1. the aqueous reaction CH3C(O)OOH + H12OSi6 (SMILES O[SiH]1[SiH2][SiH2][SiH2][SiH2][SiH2]1) → CH3COOH + H12O2Si6 (SMILES O[SiH]1O[SiH2][SiH2][SiH2][SiH2][SiH2]1), undissociated molecules at 1 mol/L in pure water, no explicit solvent: PBE0-D3(BJ)/SMD//B3LYP-D4 (remark: checked against only a few measurements) ΔG at 25 °C -489.3 kJ/mol
2. reaction of SiH(CH3)3 with H2O2 in water to give Si(OH)(CH3)3 and H2O, un-ionized molecules at 1 M in pure water, without explicit solvation: ωB97M-V/C-PCM//B3LYP-D4 (remark: checked against only a few measurements) ΔG at 25 °C -432.6 kJ/mol